Calculated properties

r2SCAN+rVV10 gives RbTlSe2 (I4/mcm) a formation energy of -0.82 eV/atom.

DFT (r2SCAN) predicts that SrLaMgOsO₆ (R3) has a calculated minimum direct band gap of 1.26 eV.

DFT (r2SCAN) gives Ba₃BeS₄ (I-43m) a theoretical density of 4.38 g/cc, a formation energy with respect to competing phases of 235 meV atom⁻¹ and an E_coh of 4.61 eV/atom.

DD-r2SCANH with spin-orbit coupling gives CsLiBeTe₂ (Cmme) a calculated bandgap of 3.43 eV.